Calculated properties

## MoW2S6, sheet
PBEsol results
a-axis length: 3.144 Å
cell length b: 16.34 Å
average nearest-neighbor distance ⟨dNN⟩: 2.395 Å
thickness between the outermost atoms: 3.135 Å
shortest bond length from S to its first coordination sphere: 2.391 Å
longest S bond length in the first coordination shell: 2.401 Å